First-principles data

AlH₃(N(CH₃)₃)* → AlH₂(N(CH₃)₃)* + H* on Ru(0001) precovered with 9.8 O per nm² (1.02 nm² surface supercell) was studied in optB88-vdW//rev-vdW-DF2 (remark: the same calculation in rev-vdW-DF2 missed its lab check on clean surfaces' barriers; the layer rearranges into a higher form than its reference, and a lower one may exist), where its transition-state destabilisation relative to the clean surface, both energies referenced to the gas (positive = less stable) equals 0.85 eV.